## Mg3SrBa2O6 (C2)
DFT-HSE06 results
mean distance from Ba to its 4 nearest neighbours: 2.670 Å
mean distance from Sr to its 4 nearest neighbours: 2.544 Å

## PbBa3O4 (Amm2)
HSE06+D3 results
mean distance from Ba to its 4 nearest neighbours: 2.722 Å